At the PET-OMAD-S (machine-learned potential) level, Cs₂Cd₂SbBi (space group P4mm) shows an elastic constant C44 of 8.41 GPa, a Poisson's ratio (Hill average) of 0.252, a longitudinal speed of sound in a polycrystal of 2.236 km/s, a transverse speed of sound in a polycrystal of 1.287 km/s and an elastic Debye temperature of 128.5 K.